Mg₄InGaBi₂N₈ in Pm / r2SCAN (remark: doubtful) / average high-frequency dielectric constant: 6.927 / mean long-wavelength refractive index: 2.632
Pb₂HfZrO₆ in Imm2 / r2SCAN / average high-frequency dielectric constant: 5.292 / mean long-wavelength refractive index: 2.300
YCuSnSe₂S in Cc / r2SCAN / average high-frequency dielectric constant: 8.831 / mean long-wavelength refractive index: 2.972
InGaAl₄P₂As₄ in Cm, +3% biaxial strain in the (100) plane / r2SCAN+D3(BJ)-ATM / average high-frequency dielectric constant: 9.079 / mean long-wavelength refractive index: 3.013